First-principles data

- orthorhombic MnV2O5 [#63]: DFT-HSE06 formation energy per atom -2.5 eV per atom
- LiNiFeO4 [P-1]: DFT-r2SCAN formation energy per atom -1.5 eV per atom
- rhombohedral Co2Ni3 [#166]: DFT-r2SCAN formation energy per atom 0.0 eV per atom
- rhombohedral Ca3Bi2Te6 [#166]: r²SCAN+rVV10 formation energy per atom -1.2 eV per atom
- monoclinic La3AlC3 [#14], spin polarization neglected: DFT-r2SCAN formation energy per atom -0.2 eV per atom
- trigonal Ba9Ca17PdO27 [#156]: r²SCAN0 formation energy per atom -2.9 eV per atom
- orthorhombic Tb3NS3 [#62]: r²SCAN+rVV10 formation energy per atom -2.3 eV per atom
- orthorhombic CsGdZnTe3 [#63]: DFT-r2SCAN formation energy per atom -1.3 eV per atom